We ran detailed balance with unit sticking on optB88-vdW//rev-vdW-DF2 on Al(acac)Cl$_2$ adsorbed on Al/Ni-terminated NiAl(110) (acac: acetylacetonate) (remark: the same calculation in rev-vdW-DF2 missed its lab check on binding energies) and found that its log10 of the desorption rate constant in s⁻¹ at 200 °C is 6.4, its log10 of the desorption rate constant in s⁻¹ at 300 °C is 8.4 and its log10 of the desorption rate constant in s⁻¹ at 400 °C is 9.7. We ran detailed balance with unit sticking on optB88-vdW//rev-vdW-DF2 on CH3CH2NHCH3 adsorbed on Ir(111) (remark: the same calculation in rev-vdW-DF2 missed its lab check on binding energies) and found that its log10 of the desorption rate constant in s⁻¹ at 200 °C is 1.5, its log10 of the desorption rate constant in s⁻¹ at 300 °C is 4.3 and its log10 of the desorption rate constant in s⁻¹ at 400 °C is 6.2. We ran detailed balance with unit sticking on r²SCAN+rVV10//rev-vdW-DF2 on MoO$_2$I on the (110) surface of molybdenum (remark: the same calculation in rev-vdW-DF2 missed its lab check on binding energies; a bond is so stretched that an adsorbate may be little more than its pieces; some starts fell apart, so it may be short-lived) and found that its log10 of the desorption rate constant in s⁻¹ at 200 °C is -52.1, its log10 of the desorption rate constant in s⁻¹ at 300 °C is -39.7 and its log10 of the desorption rate constant in s⁻¹ at 400 °C is -31.0. We ran detailed balance with unit sticking on rev-vdW-DF2 on HCHO adsorbed on Si-terminated tetragonal MoSi2(112) (remark: this method missed its lab check on binding energies) and found that its log10 of the desorption rate constant in s⁻¹ at 200 °C is -0.7, its log10 of the desorption rate constant in s⁻¹ at 300 °C is 2.4 and its log10 of the desorption rate constant in s⁻¹ at 400 °C is 4.6. When SiCl3I adsorbed on Si-terminated CoSi2(111) is calculated with detailed balance with unit sticking on rev-vdW-DF2 (remark: this method missed its lab check on binding energies), the log10 of the desorption rate constant in s⁻¹ at 200 °C is 12.2, the log10 of the desorption rate constant in s⁻¹ at 300 °C is 12.9 and the log10 of the desorption rate constant in s⁻¹ at 400 °C is 13.4. We ran detailed balance with unit sticking on rev-vdW-DF2 on atomic Cl adsorbed on Si-terminated MnP-type RhSi(011) (axes b < a < c) (remark: this method missed its lab check on binding energies) and found that its log10 of the desorption rate constant in s⁻¹ at 200 °C is -24.1, its log10 of the desorption rate constant in s⁻¹ at 300 °C is -17.5 and its log10 of the desorption rate constant in s⁻¹ at 400 °C is -12.8. We ran detailed balance with unit sticking on r²SCAN+rVV10//rev-vdW-DF2 on HCl/δ-Ni$_2$Si(100) (Ni-terminated, axes b < a < c) (remark: the same calculation in rev-vdW-DF2 missed its lab check on binding energies; some starts fell apart, so it may be short-lived) and found that its log10 of the desorption rate constant in s⁻¹ at 200 °C is 8.3, its log10 of the desorption rate constant in s⁻¹ at 300 °C is 9.2 and its log10 of the desorption rate constant in s⁻¹ at 400 °C is 9.9. When (CH$_3$)$_3$CNH$_2$ adsorbed on the (110) facet of Mo$_5$Si$_3$ with Si as the terminating layer is calculated with detailed balance with unit sticking on rev-vdW-DF2 (remark: this method missed its lab check on binding energies), the log10 of the desorption rate constant in s⁻¹ at 200 °C is 7.3, the log10 of the desorption rate constant in s⁻¹ at 300 °C is 9.0 and the log10 of the desorption rate constant in s⁻¹ at 400 °C is 10.2. We ran detailed balance with unit sticking on optB88-vdW//rev-vdW-DF2 on adsorbed W(CH$_3$)$_6$ on Si-terminated tetragonal WSi$_2$(112) (remark: the same calculation in rev-vdW-DF2 missed its lab check on binding energies) and found that its log10 of the desorption rate constant in s⁻¹ at 200 °C is 9.3, its log10 of the desorption rate constant in s⁻¹ at 300 °C is 10.5 and its log10 of the desorption rate constant in s⁻¹ at 400 °C is 11.3. When HN(CH3)2 adsorbed on Si-terminated C49-TiSi2(021) (axes a < c < b) is calculated with detailed balance with unit sticking on r²SCAN+rVV10//rev-vdW-DF2 (remark: the same calculation in rev-vdW-DF2 missed its lab check on binding energies), the log10 of the desorption rate constant in s⁻¹ at 200 °C is 4.7, the log10 of the desorption rate constant in s⁻¹ at 300 °C is 6.8 and the log10 of the desorption rate constant in s⁻¹ at 400 °C is 8.2. When CH3C(CH2)CH3 adsorbed on Al-terminated γ-TiAl(110) is calculated with detailed balance with unit sticking on r²SCAN+rVV10//rev-vdW-DF2 (remark: the same calculation in rev-vdW-DF2 missed its lab check on binding energies; the slab's lower magnetic state isn't used), the log10 of the desorption rate constant in s⁻¹ at 200 °C is 10.4, the log10 of the desorption rate constant in s⁻¹ at 300 °C is 11.3 and the log10 of the desorption rate constant in s⁻¹ at 400 °C is 11.9. When CH3NCH2 adsorbed on Al/Co-terminated CoAl(110) is calculated with detailed balance with unit sticking on rev-vdW-DF2 (remark: this method missed its lab check on binding energies), the log10 of the desorption rate constant in s⁻¹ at 200 °C is -3.0, the log10 of the desorption rate constant in s⁻¹ at 300 °C is 0.7 and the log10 of the desorption rate constant in s⁻¹ at 400 °C is 3.2.